Relaxed structures from a DFT study of interstitial F at the Ga core of the 30° Shockley partial in GaSb (F-43m)

They can include metastable forms and reference structures, such as a clean host or a free molecule. Learned potentials proposed many of the starting structures, and made any amorphous part.

The defect in the dipole's cell (FGa288Sb288, charge -1), relaxed in r2SCAN:
577
Lattice="23.1983 -21.2788 1.0439 21.9976 21.2788 -0.9209 0 0 17.3492" pbc="T T T"
Sb 13.519 10.177 -0.386
Ga 31.074 11.065 -0.305
Sb 18.605 6.634 -0.189
Sb 26.128 6.625 -0.161
Ga 21.112 7.512 -0.155
Ga 28.62 7.511 -0.223
Sb 21.087 10.167 -0.17
Sb 28.591 10.16 -0.224
Ga 16.043 11.05 -0.243
Ga 23.59 11.048 -0.166
Sb 16.074 13.716 -0.218
Ga 26.092 14.59 -0.161
Sb 23.709 3.083 -0.071
Ga 18.672 3.98 -0.111
Ga 26.197 3.973 -0.105
Sb 23.594 13.704 -0.13
Ga 18.594 14.597 -0.138
Sb 26.122 17.244 -0.081
Sb 18.66 17.257 -0.046
Ga 21.181 18.155 -0.021
Sb 21.345 -0.452 0.081
Ga 16.46 0.448 0.074
Ga 23.833 0.432 0.06
Sb 14.019 -0.486 0.172
Ga 14.039 -3.144 0.319
Ga 29.062 -3.101 0.255
Sb 34.232 -3.893 0.416
Ga 11.609 -6.822 0.506
Ga 34.215 -6.58 0.535
Sb 11.627 -4.211 0.516
Sb 9.08 -7.583 0.646
Ga 6.609 -3.129 0.777
Ga 36.78 -3.1 0.912
Sb 6.648 -0.456 0.934
Ga 4.212 0.478 1.042
Sb 44.585 -0.458 1.185
Sb 37.061 -0.445 1.318
Ga 42.107 0.45 1.252
Sb 4.56 3.117 1.285
Ga 7.115 3.982 1.353
Sb 7.179 6.643 1.467
Ga 37.353 4.083 1.581
Sb 37.363 6.716 1.644
Sb 34.842 3.313 1.748
Ga 9.717 7.496 1.688
Sb 12.365 3.038 1.841
Ga 32.364 7.559 1.809
Sb 32.344 10.199 1.836
Ga 12.256 11.091 1.757
Sb 14.811 6.63 1.87
Sb 29.886 6.643 1.936
Sb 17.313 10.173 1.939
Sb 10.365 -0.672 2.016
Ga 34.784 0.711 1.956
Ga 14.865 3.97 1.972
Ga 29.938 3.991 1.984
Sb 22.373 6.625 2.021
Ga 17.326 7.513 1.965
Ga 24.871 7.506 2.009
Sb 24.842 10.159 1.998
Ga 27.338 11.04 1.954
Ga 19.826 11.052 1.997
Sb 19.843 13.711 2.031
Sb 27.332 13.689 1.986
Sb 32.476 -0.479 2.067
Sb 19.946 3.089 2.079
Sb 27.462 3.088 2.066
Ga 22.443 3.971 2.087
Ga 22.351 14.596 2.05
Sb 22.404 17.253 2.139
Ga 24.91 18.152 2.116
Sb 25.14 -0.456 2.218
Ga 27.632 0.435 2.174
Ga 22.763 -17.266 2.337
Sb 17.613 -0.451 2.301
Ga 12.737 0.438 2.289
Ga 20.098 0.442 2.251
Sb 20.257 -18.165 2.372
Sb 22.832 -14.611 2.421
Ga 25.345 -13.728 2.431
Ga 22.835 -6.641 2.438
Sb 22.774 -3.988 2.371
Ga 17.755 -3.103 2.403
Ga 25.275 -3.108 2.373
Ga 17.86 -13.695 2.485
Sb 17.858 -11.051 2.517
Sb 25.369 -11.071 2.463
Ga 20.357 -10.172 2.468
Ga 27.886 -10.194 2.511
Sb 20.333 -7.521 2.456
Sb 27.878 -7.533 2.486
Ga 15.316 -6.66 2.543
Sb 15.275 -4.01 2.494
Sb 30.351 -3.989 2.467
Ga 32.869 -3.093 2.522
Ga 30.395 -6.651 2.569
Ga 10.337 -3.259 2.623
Sb 32.943 -11.102 2.677
Ga 12.849 -10.216 2.662
Sb 12.835 -7.576 2.698
Sb 35.478 -7.507 2.743
Ga 7.825 -6.712 2.829
Sb 7.843 -4.072 2.89
Ga 38.01 -6.665 2.986
Ga 8.103 0.455 2.994
Sb 38.067 -4 3.077
Ga 40.608 -3.121 3.174
Sb 3.05 -0.461 3.216
Ga 0.579 0.455 3.28
Sb 40.832 -0.456 3.398
Ga 38.363 0.455 3.513
Sb 8.426 3.07 3.507
Sb 38.52 3.124 3.728
Ga 36.118 7.558 3.843
F 34.857 0.72 3.909
Ga 10.994 3.878 3.937
Sb 10.994 6.569 3.887
Ga 33.616 4.108 3.978
Sb 33.607 6.734 3.978
Ga 13.512 7.496 4.013
Sb 13.52 10.176 3.952
Ga 31.091 11.06 4.023
Sb 18.598 6.627 4.149
Ga 28.629 7.521 4.112
Sb 28.598 10.17 4.11
Ga 16.04 11.056 4.096
Sb 16.064 13.724 4.125
Sb 16.154 3.088 4.182
Sb 31.189 3.105 4.15
Ga 18.666 3.97 4.23
Ga 26.203 3.973 4.23
Sb 26.139 6.626 4.172
Ga 21.107 7.508 4.182
Sb 21.087 10.165 4.165
Ga 23.592 11.05 4.171
Sb 23.605 13.707 4.204
Ga 18.585 14.598 4.202
Ga 26.108 14.596 4.173
Ga 31.329 0.447 4.282
Sb 23.715 3.085 4.262
Sb 18.643 17.258 4.298
Sb 26.159 17.254 4.251
Ga 21.161 18.154 4.32
Sb 21.396 -0.454 4.402
Sb 28.855 -0.456 4.385
Ga 16.294 0.445 4.441
Ga 23.879 0.435 4.376
Sb 23.993 -18.163 4.495
Ga 26.516 -17.265 4.508
Ga 21.511 -3.105 4.531
Ga 19.022 -17.265 4.562
Sb 19.082 -14.608 4.639
Sb 26.594 -14.61 4.602
Ga 21.585 -13.722 4.599
Sb 21.601 -11.065 4.633
Ga 24.109 -10.184 4.629
Sb 24.093 -7.528 4.614
Ga 26.604 -6.652 4.641
Ga 19.077 -6.645 4.628
Sb 19.019 -3.994 4.567
Sb 26.549 -3.995 4.563
Ga 29.058 -3.107 4.605
Sb 13.798 -0.482 4.563
Ga 29.12 -13.732 4.671
Sb 29.157 -11.068 4.692
Ga 16.606 -10.182 4.7
Sb 16.584 -7.535 4.695
Ga 14.013 -3.126 4.66
Sb 14.118 -11.088 4.794
Ga 31.683 -10.187 4.822
Sb 31.697 -7.509 4.764
Sb 34.241 -3.888 4.774
Ga 11.547 -6.647 4.853
Ga 34.218 -6.578 4.877
Sb 11.525 -3.98 4.868
Sb 9.073 -7.574 4.98
Ga 6.669 -3.142 5.105
Sb 6.914 -0.479 5.21
Ga 36.806 -3.12 5.262
Ga 4.416 0.453 5.332
Sb 44.501 -0.457 5.54
Ga 42.023 0.453 5.619
Sb 4.587 3.108 5.612
Sb 37.226 -0.493 5.729
Ga 7.129 3.975 5.673
Sb 7.191 6.64 5.793
Ga 34.918 0.702 5.86
Ga 37.367 4.09 5.94
Sb 37.37 6.722 5.998
Ga 9.725 7.495 6.02
Sb 34.87 3.302 6.149
Ga 12.256 11.091 6.095
Sb 12.327 3.022 6.194
Sb 14.799 6.616 6.212
Ga 32.356 7.568 6.171
Sb 32.342 10.205 6.179
Ga 14.845 3.95 6.317
Ga 29.929 3.992 6.316
Sb 29.88 6.644 6.274
Ga 17.318 7.505 6.302
Ga 24.874 7.504 6.341
Sb 17.311 10.166 6.272
Sb 24.841 10.156 6.333
Ga 19.825 11.048 6.331
Ga 27.337 11.035 6.292
Sb 27.326 13.683 6.329
Sb 19.952 3.089 6.413
Sb 27.454 3.088 6.406
Ga 22.448 3.971 6.421
Sb 22.376 6.624 6.354
Sb 19.847 13.707 6.361
Ga 22.356 14.596 6.38
Ga 24.919 18.159 6.437
Sb 32.626 -0.435 6.482
Ga 20.124 0.441 6.545
Ga 27.587 0.435 6.538
Sb 22.414 17.253 6.463
Sb 17.645 -0.457 6.57
Sb 25.107 -0.459 6.572
Sb 20.242 -18.163 6.715
Ga 22.753 -17.265 6.676
Sb 22.769 -3.99 6.713
Ga 17.757 -3.108 6.726
Ga 25.269 -3.111 6.713
Sb 22.826 -14.61 6.76
Ga 17.866 -13.693 6.828
Ga 25.338 -13.721 6.77
Sb 25.369 -11.065 6.8
Ga 20.357 -10.171 6.809
Sb 20.33 -7.52 6.8
Sb 27.884 -7.527 6.825
Ga 22.832 -6.642 6.779
Sb 15.278 -4.015 6.813
Sb 30.365 -3.976 6.809
Ga 12.577 0.427 6.785
Sb 17.859 -11.048 6.861
Ga 27.887 -10.188 6.851
Ga 15.322 -6.664 6.867
Ga 30.402 -6.64 6.908
Ga 32.887 -3.074 6.885
Sb 32.944 -11.105 7.015
Ga 12.849 -10.221 6.961
Sb 12.839 -7.582 6.961
Sb 35.476 -7.508 7.086
Ga 10.307 -3.253 7.146
Ga 7.818 -6.722 7.172
Ga 38.006 -6.664 7.339
Sb 7.819 -4.085 7.262
Sb 38.054 -4 7.451
Ga 40.595 -3.122 7.526
Sb 3.101 -0.451 7.471
Ga 7.935 0.479 7.497
Ga 0.624 0.457 7.552
Sb 10.291 -0.664 7.761
Sb 40.802 -0.458 7.802
Sb 8.388 3.088 7.861
Ga 38.335 0.483 7.969
Sb 38.525 3.144 8.093
Sb 10.985 6.574 8.229
Ga 36.108 7.583 8.189
Ga 10.974 3.887 8.287
Sb 33.612 6.714 8.324
Sb 13.52 10.175 8.289
Ga 33.608 4.076 8.354
Ga 13.506 7.497 8.351
Sb 28.591 10.158 8.448
Ga 16.044 11.047 8.433
Ga 31.074 11.064 8.358
Sb 16.174 3.084 8.515
Sb 31.165 3.128 8.493
Sb 18.606 6.633 8.484
Sb 26.128 6.624 8.511
Ga 21.112 7.511 8.517
Ga 28.62 7.509 8.453
Sb 21.087 10.166 8.502
Ga 23.591 11.048 8.507
Sb 16.077 13.711 8.459
Sb 23.595 13.703 8.542
Ga 18.597 14.592 8.535
Ga 26.093 14.59 8.51
Ga 31.339 0.484 8.615
Sb 23.709 3.083 8.602
Ga 18.673 3.979 8.562
Ga 26.198 3.972 8.572
Sb 26.122 17.244 8.591
Sb 18.666 17.25 8.625
Sb 21.346 -0.452 8.75
Sb 28.871 -0.454 8.704
Ga 16.46 0.448 8.746
Ga 23.835 0.431 8.724
Ga 21.186 18.153 8.651
Sb 24.003 -18.162 8.822
Ga 26.525 -17.267 8.832
Sb 14.019 -0.486 8.845
Ga 19.029 -17.26 8.911
Sb 26.599 -14.611 8.929
Ga 21.586 -13.72 8.941
Sb 19.005 -3.988 8.907
Sb 26.549 -3.992 8.9
Ga 21.499 -3.103 8.87
Ga 29.058 -3.105 8.943
Sb 19.083 -14.605 8.983
Ga 29.127 -13.741 9.001
Sb 21.604 -11.065 8.971
Sb 29.158 -11.074 9.028
Ga 16.596 -10.178 9.04
Ga 24.111 -10.184 8.969
Sb 16.569 -7.53 9.036
Sb 24.096 -7.528 8.952
Ga 19.064 -6.64 8.968
Ga 26.607 -6.649 8.978
Ga 14.039 -3.144 8.992
Sb 14.096 -11.051 9.135
Sb 31.693 -7.51 9.105
Sb 34.237 -3.893 9.127
Ga 31.682 -10.188 9.158
Ga 11.609 -6.823 9.179
Ga 34.213 -6.579 9.219
Sb 11.627 -4.212 9.189
Sb 9.08 -7.584 9.313
Ga 6.609 -3.129 9.448
Ga 36.78 -3.043 9.613
Sb 6.648 -0.456 9.604
Ga 4.213 0.479 9.711
Sb 44.61 -0.461 9.854
Ga 42.142 0.449 9.926
Sb 4.56 3.118 9.957
Ga 7.116 3.982 10.027
Sb 36.939 -0.389 10.073
Sb 7.18 6.643 10.141
Ga 37.318 4.068 10.295
Sb 37.356 6.704 10.332
Ga 9.718 7.496 10.362
Ga 12.258 11.09 10.432
Sb 12.366 3.037 10.515
Sb 34.833 3.234 10.507
Sb 14.812 6.629 10.544
Ga 32.344 7.595 10.49
Sb 32.335 10.225 10.509
Ga 14.866 3.969 10.646
Sb 29.879 6.645 10.615
Ga 17.328 7.51 10.639
Sb 17.316 10.169 10.612
Ga 27.337 11.041 10.626
Sb 10.364 -0.672 10.688
Sb 27.455 3.091 10.745
Ga 29.934 3.991 10.686
Sb 22.372 6.625 10.694
Ga 24.871 7.507 10.681
Sb 24.841 10.16 10.671
Ga 19.828 11.049 10.67
Sb 19.846 13.707 10.705
Sb 27.332 13.69 10.659
Ga 22.354 14.594 10.724
Sb 32.518 -0.438 10.814
Sb 19.945 3.09 10.753
Ga 22.442 3.972 10.76
Sb 22.408 17.251 10.811
Ga 24.913 18.151 10.789
Sb 25.116 -0.458 10.893
Ga 20.099 0.442 10.921
Ga 27.597 0.437 10.856
Sb 20.267 -18.165 11.049
Ga 22.769 -17.264 11.011
Sb 22.768 -3.99 11.045
Ga 25.268 -3.109 11.049
Sb 17.613 -0.45 10.973
Ga 12.737 0.437 10.962
Sb 22.836 -14.61 11.096
Ga 25.348 -13.727 11.106
Sb 25.37 -11.07 11.138
Ga 20.354 -10.175 11.143
Sb 20.33 -7.523 11.131
Ga 22.832 -6.643 11.113
Sb 30.349 -3.984 11.15
Ga 17.755 -3.102 11.077
Ga 17.852 -13.701 11.167
Sb 17.855 -11.055 11.194
Ga 27.886 -10.192 11.186
Sb 27.878 -7.533 11.162
Ga 15.316 -6.657 11.218
Ga 30.393 -6.645 11.247
Sb 15.275 -4.007 11.168
Ga 32.855 -3.059 11.213
Ga 12.847 -10.209 11.338
Ga 10.337 -3.258 11.296
Ga 34.807 0.715 11.326
Sb 32.944 -11.103 11.353
Sb 12.834 -7.57 11.373
Sb 35.483 -7.508 11.419
Ga 7.824 -6.711 11.499
Sb 7.842 -4.071 11.562
Ga 38.013 -6.659 11.658
Sb 38.076 -3.997 11.748
Ga 8.101 0.454 11.668
Ga 40.62 -3.127 11.846
Sb 3.062 -0.462 11.888
Ga 0.595 0.456 11.952
Sb 40.893 -0.47 12.066
Ga 38.429 0.401 12.163
Sb 8.425 3.069 12.181
Sb 38.542 3.09 12.399
Ga 36.108 7.571 12.519
Ga 10.995 3.877 12.611
Sb 10.994 6.568 12.562
Sb 13.521 10.173 12.626
Ga 33.619 4.183 12.659
Sb 33.587 6.789 12.654
Ga 13.512 7.494 12.687
Ga 31.082 11.076 12.699
Sb 31.206 3.098 12.828
Sb 18.599 6.626 12.825
Sb 26.134 6.63 12.848
Ga 28.622 7.527 12.786
Sb 21.088 10.165 12.841
Sb 28.594 10.176 12.785
Ga 23.593 11.05 12.846
Ga 16.042 11.052 12.769
Sb 16.068 13.719 12.794
Ga 26.108 14.596 12.848
Sb 16.155 3.088 12.857
Sb 23.709 3.087 12.938
Ga 18.667 3.97 12.905
Ga 26.194 3.976 12.906
Ga 21.108 7.508 12.857
Sb 23.606 13.707 12.88
Ga 18.589 14.593 12.876
Sb 26.158 17.254 12.927
Ga 31.27 0.417 12.982
Sb 18.65 17.251 12.97
Ga 21.167 18.15 12.994
Sb 21.386 -0.453 13.078
Sb 28.803 -0.455 13.064
Ga 16.296 0.445 13.115
Ga 23.865 0.437 13.052
Sb 23.999 -18.162 13.169
Ga 19.024 -17.266 13.235
Ga 26.52 -17.265 13.182
Sb 19.018 -3.993 13.242
Sb 26.54 -3.999 13.238
Ga 21.508 -3.104 13.206
Sb 13.799 -0.481 13.238
Sb 19.086 -14.61 13.313
Sb 26.597 -14.609 13.276
Ga 21.587 -13.722 13.274
Ga 29.122 -13.731 13.345
Sb 21.601 -11.066 13.308
Ga 24.108 -10.185 13.304
Sb 24.09 -7.53 13.289
Ga 26.6 -6.654 13.316
Ga 19.077 -6.643 13.303
Ga 14.013 -3.124 13.335
Ga 29.043 -3.101 13.28
Sb 29.158 -11.066 13.367
Ga 16.607 -10.177 13.375
Sb 16.584 -7.531 13.37
Sb 31.7 -7.506 13.437
Sb 34.252 -3.884 13.439
Sb 14.119 -11.078 13.469
Ga 31.684 -10.184 13.496
Ga 11.546 -6.643 13.528
Ga 34.22 -6.57 13.546
Sb 11.524 -3.977 13.543
Sb 9.069 -7.561 13.655
Ga 6.67 -3.144 13.781
Ga 34.898 0.708 13.846
Ga 36.818 -3.088 13.92
Sb 6.915 -0.481 13.887
Ga 4.416 0.451 14.012
Sb 44.528 -0.461 14.214
Sb 37.187 -0.462 14.338
Ga 42.06 0.452 14.284
Sb 4.587 3.108 14.288
Ga 7.13 3.975 14.349
Sb 7.191 6.639 14.468
Ga 37.346 4.075 14.578
Sb 34.877 3.211 14.737
Sb 37.366 6.709 14.66
Ga 9.725 7.495 14.694
Ga 32.337 7.603 14.842
Ga 12.257 11.09 14.767
Sb 12.327 3.022 14.869
Sb 14.8 6.616 14.887
Sb 29.874 6.649 14.946
Sb 17.312 10.167 14.947
Sb 32.334 10.231 14.857
Ga 14.845 3.95 14.993
Ga 29.926 3.996 14.968
Sb 22.375 6.625 15.031
Ga 17.318 7.505 14.977
Ga 24.873 7.505 15.018
Sb 24.84 10.157 15.01
Ga 19.825 11.047 15.008
Ga 27.336 11.037 14.969
Sb 19.847 13.707 15.039
Sb 27.326 13.685 15.006
Sb 32.742 -0.378 15.074
Sb 19.951 3.089 15.09
Sb 27.449 3.093 15.079
Ga 22.446 3.972 15.099
Ga 22.356 14.596 15.057
Sb 22.414 17.253 15.141
Ga 24.919 18.158 15.115
Sb 17.644 -0.456 15.247
Ga 20.123 0.442 15.225
Ga 27.555 0.439 15.212
Ga 22.76 -17.263 15.35
Sb 25.085 -0.46 15.25
Sb 20.254 -18.164 15.384
Sb 22.831 -14.608 15.434
Ga 25.342 -13.718 15.444
Sb 22.766 -3.991 15.388
Ga 17.758 -3.106 15.402
Ga 25.265 -3.111 15.388
Ga 17.86 -13.697 15.495
Sb 17.857 -11.051 15.533
Sb 25.371 -11.062 15.474
Ga 20.356 -10.173 15.483
Ga 27.889 -10.183 15.525
Sb 20.328 -7.522 15.474
Sb 27.889 -7.521 15.497
Ga 15.322 -6.661 15.542
Ga 22.829 -6.644 15.454
Sb 15.279 -4.013 15.488
Sb 30.375 -3.961 15.473
Ga 32.885 -3.016 15.518
Ga 12.577 0.427 15.461
Ga 12.848 -10.213 15.635
Sb 12.839 -7.576 15.636
Ga 30.408 -6.627 15.577
Sb 32.945 -11.105 15.688
Sb 35.478 -7.508 15.753
Ga 10.307 -3.253 15.822
Ga 7.818 -6.721 15.853
Sb 7.818 -4.084 15.94
Ga 38.008 -6.666 16.002
Sb 38.064 -4.004 16.097
Ga 40.602 -3.124 16.193
Sb 3.1 -0.452 16.153
Ga 0.623 0.456 16.238
Ga 7.934 0.478 16.174
Sb 10.291 -0.664 16.438
Sb 40.816 -0.46 16.443
Ga 38.353 0.485 16.539
Sb 8.388 3.088 16.537
Sb 38.529 3.142 16.729
Ga 36.11 7.582 16.844
Ga 33.613 4.073 16.915
Sb 10.985 6.575 16.904
Ga 10.974 3.887 16.961
Sb 33.614 6.712 16.961
Ga 13.506 7.499 17.026
Sb 31.171 3.131 17.142
Ga 31.355 0.484 17.184
Sb 16.173 3.084 17.191
Sb 28.882 -0.45 17.347
Sb 24.003 -18.162 17.5
Ga 26.525 -17.267 17.509
Ga 21.499 -3.103 17.546
Ga 19.032 -17.26 17.574
Sb 26.599 -14.611 17.605
Ga 21.587 -13.72 17.612
Sb 21.605 -11.065 17.645
Ga 24.112 -10.183 17.643
Sb 24.098 -7.527 17.625
Ga 19.064 -6.64 17.642
Sb 19.005 -3.988 17.582
Sb 26.553 -3.99 17.572
Sb 19.084 -14.605 17.65
Ga 29.127 -13.741 17.676
Sb 29.158 -11.074 17.701
Ga 16.597 -10.178 17.711
Sb 16.57 -7.53 17.71
Ga 26.609 -6.647 17.65
Sb 14.097 -11.052 17.804
Ga 31.682 -10.188 17.831
Sb 31.694 -7.509 17.774
